Calculated properties

Crystal; System; Theory; Remark; Energy of the pair of substitutional Mo and a vacancy on Ir sites above the most stable state of Mo there [eV]
Mo diffusion along the coincidence interface of Ir(111) with Ti-terminated TiN(111); matched at 16:13 surface cells, rotated by 13.9°, TiN strained by 0.8% and 0.8%; r²SCAN; "this method missed its lab check; an idealized interface; metastable, as the host can rebuild around the defect"; 1.22